First-principles data

formula	symmetry	method	energy to promote an f electron to empty band states (Hubbard-I limit) [eV]
Eu2BN2Br	#166	PBEsol	2.0